Computed values

Q: What does r²SCAN give for BaTiSe3 (P63/mmc)?
A: The lattice constant a is 7.083 Å, the lattice constant c is 6.055 Å, the density is 5.328 g/cm³ and the mean distance to the nearest neighbour is 2.755 Å.
When BaTiSe3 (P63/mmc) is measured, a = 7.054, c = 6.033 Å (2H-BaNiO3 type).

Q: What does GGA-PBEsol give for HfNbMo2N4 (P3m1)?
A: The lattice constant a is 2.959 Å, the lattice constant c is 10.90 Å, the density is 10.43 g/cm³ and the mean distance to the nearest neighbour is 2.155 Å.

Q: What does HSE give for Ba6SSe3Te2 (C2/m) ((100) biaxial strain, ε = -0.8%)?
A: The lattice constant a is 20.80 Å, the lattice constant b is 4.716 Å, the lattice constant c is 9.467 Å, the density is 4.951 g/cm³, the mean distance to the nearest neighbour is 3.296 Å and the shortest distance from Ba to its first shell of neighbours is 3.256 Å.

Q: What does HSE06+D3 give for C7H3F2N (P21/m) (at 3 GPa)?
A: The lattice constant a is 3.502 Å, the lattice constant b is 7.271 Å, the lattice constant c is 10.12 Å, the density is 1.793 g/cm³, the mean distance to the nearest neighbour is 1.194 Å and the shortest distance from H to its first shell of neighbours is 1.076 Å.